Formula	System	Functional	Remark	Result
clean Si(001)-2×1	reaction SiH3Cl(g) → SiH2Cl* + H* (dissociative adsorption) at neighbouring atoms of two dimers in one row (bare Si and bare Si), 2.36 nm² cell	RPBE//r2SCAN+rVV10	not checked against measurements	E_ads of the unreacted molecule (negative = bound) -0.02 eV
hydroxylated α-cristobalite SiO2(101) with 4.9 single silanols per nm²	reaction O-H* + MoOCl4 → O-MoCl4(OH)* (addition across a double bond), 1.63 nm² cell	RPBE//r2SCAN+rVV10	not checked against measurements	E_ads of the unreacted molecule (negative = bound) 0.29 eV; reaction energy from separated reactants to product 0.86 eV
(111) surface of germanium with one Cl atop every top-layer Ge atom	etch step (*Ge)2GeCl2 + HCl(g) → (*Ge)GeCl3 + *GeH (HCl breaking the Ge-Ge back bond; once the site has reacted with 1 HCl), 1.25 nm² cell	rev-vdW-DF2//r2SCAN+rVV10	not checked against measurements; includes the strain of a crowded layer	adsorption energy E_ads prior to reaction, with negative values for exothermic adsorption -0.15 eV; ΔE_rxn (separated reactants → product, most favourable site found) 0.31 eV
clean Ge(001)-2×1, with its top layer of Si	reaction SiHCl3(g) → SiHCl2* + Cl* (dissociative adsorption; the two halves go to facing atoms of two dimer rows) at whichever two nearby dimer atoms give the lowest path (bare Si and bare Si), 2.56 nm² cell	HSE06-D3(BJ)//r2SCAN+rVV10	not checked against measurements	E_ads of the unreacted molecule (negative = bound) -0.71 eV; reaction energy from separated reactants to product -1.95 eV; reaction energy ΔE, separated reactants → product, at the most favorable site found -2.63 eV